First-principles data

formula & symmetry & system & functional & remark & result \\
\hline
C4 Hf1 Si3 & Amm2 & Imm2-ordered, unlike-pair fraction 42% & GW (G0W0 from r2SCAN) & - & calculated band gap E_g 1.7 eV \\
Ca1 P4 & P21/c & - & PET-OMAD-S+D3(BJ) (machine-learned potential) & without LO-TO splitting & ω_max(Γ) 476 1/cm \\
Ag3 Mn1 & Pm-3m & - & SCAN+rVV10 & not the ground state & total magnetic moment per atom 1.1 Bohr magnetons per atom \\
Bi1 O4 Sc1 & Cmmm & - & GGA-PBEsol & - & calculated lowest direct bandgap 0.222 eV \\